Simulation summary

compound & case & theory & remark & result \\
\hline
non-crystalline In–Ga–Zn oxide with [In]:[Ga]:[Zn] = 2:1:2 & O atom (bonded to 1 In and 3 Zn; 3.10 Å from the defect) at interstitial H (charge -1; as a hydroxyl; nearest metals In at 2.6 Å, In at 2.6 Å, Zn at 2.8 Å, In at 2.9 Å and Zn at 3.1 Å) & DFT-r2SCAN & not checked against measurements; a learned potential made the glass; it may ionize in a larger cell; metals trap two of the electrons, and in HSE06 such forms are almost never as stable as charge +1; without the cell's charged background, about 0.2 eV higher per unit of positive charge; with the core hole its sign may differ & initial-state ΔBE(O 1s) vs. the O mean in the defect-free film -0.25 eV; ΔEB(O 1s, initial state) with respect to the same site in the defect-free cell 0.03 eV \\
gaseous V(NHMe)4 & name: tetrakis(methylamido)vanadium & ωB97X-D3(BJ) & - & center-to-ligand V-N separation 1.849 Å; smallest N–V–N bond angle 106 degrees; ∠(N–V–N)_max 115 degrees \\